First-principles data

compound, symmetry, system, theory, remark, result
RhAl, Pm-3m, "interstitial Br, under 1 bar each of HBr and H2, if no compound forms", RPBE on rescaled r2SCAN geometries, "not checked against measurements; the small cell strains the interstitial, raising its energy", base-10 logarithm of the solid solubility of bromine at 100 °C in atoms per matrix atom -130.7; base-10 logarithm of the solid solubility of bromine at 400 °C in atoms per matrix atom -74.6; base-10 logarithm of the solid solubility of bromine at 800 °C in atoms per matrix atom -48.5
palladium silicide (Pd2Si), P-62m, "vacancy-mediated Mn diffusion, Pd sublattice, paired with V_Pd, rich limits at the elemental references or the onset of spontaneous vacancy formation, other compounds not considered", r2SCAN meta-GGA, this method missed its lab check; diffusion in real samples may be far faster, Q with thermal equilibrium vacancies (Pd-rich limit) 2.68 eV; Q with thermal equilibrium vacancies (Si-rich limit) 1.64 eV
Ta, Im-3m, "suspended 1.54 nm diameter [110]-oriented nanowire, temperature 300 K, axial current flow, 48 atoms in the 1D unit cell", r2SCAN meta-GGA, "not checked against measurements; magnetic here, unlike the bulk, perhaps spuriously; functionals differ widely on its moments", G_ball (ΔEF = -0.2 eV) 9.35 G₀; G_ball (ΔEF = -0.1 eV) 9.03 G₀; G_ball (ΔEF = +0.1 eV) 9.45 G₀; G_ball (ΔEF = +0.2 eV) 9.59 G₀
O vacancy with added NH near the interface of SiO2 on the polar faces of 4H-SiC (model 3), -, "in a-SiO2 0.8 Å from interface 1, the Si-face 4H-SiC(0001)/a-SiO2 interface", r2SCAN meta-GGA, one site in one model; the carrier is trapped on other atoms nearby; the passivant doesn't stay bonded at the defect; its rebonding leaves an atom further out short of a bond; not checked against measurements, Eb (positive if bound) relative to an isolated NH radical at fixed charge -1 5.12 eV
tantalum nitride (TaN), Fm-3m, -, PBEsol + non-self-consistent spin-orbit coupling on rescaled r2SCAN geometries, not checked against measurements, bulk ballistic conductance per unit area along [111] at 300 K 1.61 ×10¹⁵ S/m²
a shorted capacitor of polar (Pca21) Hf0.5Zr0.5O2 (001) between Mo(110) electrodes, -, "8 cation planes thick, ordered alloy, at +2% biaxial strain, bcc Mo strained to fit the film, abrupt single-domain model, polarization counted from cubic fluorite", LDA on r2SCAN+rVV10 geometries, not checked against measurements, out-of-plane electric field Ez inside the film (negative if antiparallel to P) 0.9 MV/cm
"fluorinated bixbyite In2O3(111), with 3.4 bridging F per nm²", -, "surface F atom (bonded to Si of the adsorbate; 0.3 Å above the adsorbate-free surface's top heavy atom) beside reacted SiMe3Cl (split into C3H9FSi (with F from the slab, with no bond to the surface) and Cl (on In)), coverage 0.56 per nm²", r2SCAN on r2SCAN+rVV10 geometries, other products may be lower, ground-state QTAIM charge of F -0.88 e; atoms-in-molecules (AIM) charge on F with the core vacancy present and its charge counted -0.07 e
a free-standing (010) film of 6 cation layers cut from polar orthorhombic (Pca21) HfO2, -, "polar axis c, with 2 × (O added as a peroxide) on each face per 26 Å² cell", r2SCAN on r2SCAN+rVV10 geometries, not checked against measurements; the bare film is only metastable, "oxygen adsorption energy E_ads per adatom in the peroxo configuration, with respect to the clean film and O2 (exothermic if negative) 0.132 eV"
SiHF2 on the (100) surface of iridium, -, -, rev-vdW-DF2, -, "shortest interfacial Si–Ir bond, adsorbate Si to surface Ir 2.36 angstrom; F–Si bond length in the adsorbate 1.61 angstrom; Si–H bond length in the adsorbate 1.49 angstrom"
baddeleyite (ZrO2), -, "complex of a Si dopant on a Zr site and interstitial O, charge +1, spin 1/2, about C1 symmetry, nucleus: Zr with 7 O at 2.06 to 2.25 Å, 3.01 Å from the atom with the most spin", HSE06 hybrid DFT, the isotropic part lacks core polarization, ⁹¹Zr anisotropic hyperfine coupling constant b (A∥ = a + 2b) -2.10 MHz
amorphous In-Ga-Zn oxide (In:Ga:Zn = 1:2:1), -, "Zn atom (bonded to 4 O; 3.96 Å from the defect) at an O vacancy (charge +2; the missing O was bonded to 1 In, 1 Ga and 1 Zn; nearest metals Zn at 2.5 Å, In at 2.8 Å, Ga at 2.9 Å, Ga at 3.2 Å and Zn at 3.3 Å)", HSE06 on r2SCAN geometries, such values missed their lab check; a learned potential made the glass, ⁶⁷Zn NMR quadrupolar coupling parameter C_Q 27.7 MHz
Ga-Zn-O in the amorphous phase (Ga:Zn at. ratio 1:2), -, "O atom (bonded to 4 Zn; 3.63 Å from the defect) at an O vacancy holding two H (charge 0; as two H on metals; the missing O was bonded to 4 Zn; nearest metals Zn at 1.6 Å, Zn at 1.8 Å, Zn at 2.3 Å, Zn at 2.6 Å and Zn at 3.4 Å)", HSE06 on r2SCAN geometries, such values missed their lab check; a learned potential made the glass, ¹⁷O NMR quadrupolar coupling parameter C_Q 3.06 MHz
4H-SiC(11-20) with an adlayer of H, -, "neutral O atom on C's site, slab area 1.07 nm² per cell", r2SCAN+rVV10, "its k-points omit Γ, so the gap may be too wide", "highest occupied level of the slab (with O in the top atomic layer, without that site's H, relative to vacuum) -2.24 eV; lowest unoccupied level of the slab (with O in the top atomic layer, without that site's H, relative to vacuum) -1.99 eV"
beta-Ga2O3, -, "Rh dopant on a Ga site, charge +2, spin 1, on the Ga site with 6 O at a mean 2.00 Å, about Cs symmetry, nucleus: O with 3 Ga at 1.93 to 2.18 Å and 1 Rh at 1.94 Å, 1.94 Å from the atom with the most spin", PBEsol on HSE06 geometries, -, ¹⁷O isotropic hyperfine coupling constant -1.38 MHz; ¹⁷O dipolar hyperfine coupling T (A∥ = a_iso + 2T) 3.56 MHz; oxygen-17 quadrupole coupling constant (QCC) -3.66 MHz; spin-up minus spin-down electron count in the atom's Voronoi cell 0.076 electrons
gaseous butanol (BuOH), -, "O atom (bonded to H and C), isolated molecular species", all-electron r2SCAN ΔSCF on r2SCAN+rVV10 geometries, -, "O 1s XPS peak shift in binding energy, referenced to O with 2 bonded H neighbours in H2O vapour -1.23 eV"
WF6* + Zn* → WF5* + ZnF* step on the (110) surface of W, -, -, optB88-vdW//rev-vdW-DF2, "this method puts whole depositions too far uphill; an adsorbed state has a lower form, perhaps behind a barrier", ΔrE for separately adsorbed species -1.61 eV
RuO4 on Si(111) terminated by one Cl atom per surface Si atom, -, "coverage 0.87 per nm², reacted: split into RuO2Cl (with Cl from the surface, on Si) and 2 × O (on Si), 2 Ru-O bonds opened", ωB97M-V//r2SCAN+rVV10, not checked against measurements; other products may be lower, reactive adsorption energy from the gas (negative if exothermic) -7.74 eV
H/Ge(111) at a coverage of one H on every top-layer Ge atom, -, "etch step (*Ge)SiHCl2 + HF(g) → *GeH + SiHCl2F(g) (HF breaking the last Si-Ge back bond), supercell cross-section 1.25 nm²", r2SCAN+rVV10, -, Si-F distance at the transition state (a bond that the reaction forms) 1.91 Å; Ge-H distance at the transition state (a bond that the reaction forms) 1.86 Å; fluorine–hydrogen separation in the transition state for the bond that breaks 1.17 angstrom; silicon–germanium separation in the transition state for the bond that breaks 2.64 angstrom; lower bound on the wavenumber of the unstable (imaginary) mode at the TS 936 cm^-1
indium gallium zinc oxide (InGaZnO4), P2/m, "complex of a Li dopant on a Zn site and a F interstitial defect, ordered-cation model, N↑ − N↓ equivalent to 1 μB at q = -1 and 0 μB at q = -2", HSE06 + one-dimensional multiphonon theory, "the pair isn't bound at some charges; from an extrapolated curve; near or past the s-wave limit, so it only shows fast capture; depends on where the coupling is taken; such values missed their lab check badly, and real capture can be far faster", "direct non-radiative multiphonon capture cross-section for holes at 300 K, defect initially in charge state -2 4.1e-13 cm²; direct non-radiative multiphonon capture cross-section for holes at 150 K, defect initially in charge state -2 5.1e-13 cm²; direct non-radiative multiphonon capture cross-section for holes at 450 K, defect initially in charge state -2 4.3e-13 cm²; direct multiphonon rate coefficient for hole capture at T = 300 K into the defect with initial charge q = -2 3.3e-06 cm³/s; thermal activation energy of σp near 300 K, hole capture by the defect in charge state -2 0.00 eV"
Y(NCO)2⁻ + NCO channel of dissociative attachment to Y(NCO)3 in the gas phase, -, -, r2SCAN-D4//ωB97X-D3(BJ), not checked against measurements, thermochemical threshold Eth(0 K) 3.88 eV
hafnium zirconium oxide (HfZrO4), Pc, "complex of a La dopant on a Zr site and a H interstitial defect, polar orthorhombic phase, Hf and Zr in alternate (001) planes, charge +1, spin 1/2, about C1 symmetry, nucleus: Hf with 7 O at 2.01 to 2.28 Å, 4.01 Å from the atom with the most spin", PBEsol on HSE06 geometries, "a lower, rearranged state exists; the isotropic part lacks core polarization", ¹⁷⁷Hf Fermi contact hyperfine interaction 9.84 MHz; ¹⁷⁷Hf dipolar HFC A_dip (A∥ = A_iso + 2A_dip) 5.19 MHz
gas-phase ion-pair formation e⁻ + IrCp(vtms) → Ir(vtms)⁺ (rearranged) + Cp⁻ + e⁻, -, vtms: vinyltrimethylsilane, ωB97M-V//ωB97X-D3(BJ), not checked against measurements, thermochemical threshold Eth(0 K) 8.49 eV
In-Zn-O in the amorphous phase (In:Zn at. ratio 5:1), -, "O atom (bonded to 3 In and 1 Zn; 2.65 Å from the defect) at an O vacancy with one H 4.1 Å away (charge +1; as H on metal; the missing O was bonded to 4 In; the metals nearest to the vacant site are In at 2.2 Å, In at 2.3 Å, In at 2.5 Å, In at 2.7 Å and Zn at 2.9 Å)", LAK on r2SCAN geometries, such values missed their lab check; a learned potential made the glass, ¹⁷O NMR quadrupolar coupling parameter C_Q -1.75 MHz
Zr(CH3)CpCl2 adsorbed on Al-terminated D023-ZrAl3(110), -, -, RPBE//rev-vdW-DF2, the same calculation in rev-vdW-DF2 missed its lab check, "formation energy taking Zr(s), CH4(g), HCl(g) and H2(g) as the reference states 3.19 eV"